Simulation summary

According to PBEsol ΔSCF on r²SCAN+rVV10 geometries, a surface Hf atom (bonded to 4 F and O, and to 2 N of the adsorbate; 0.4 Å above the adsorbate-free surface's top heavy atom) beside intact adsorbed Ta(NMe2)5 on F-terminated m-HfO$_{2}$($\bar{1}$11) (18.3 F nm⁻²) (coverage 0.76 per nm²) (remark: its lab check passed, but had no case like this; the surface is metastable, as it has a lower form; its calibration, in a metal, may not carry over; a bond of the surface opens; less sure for a transition metal in a compound) has a core-level Hf 4f7/2 binding energy (from the vacuum level of the adsorbate-free surface, calibrated to one measured line) of 24.05 eV.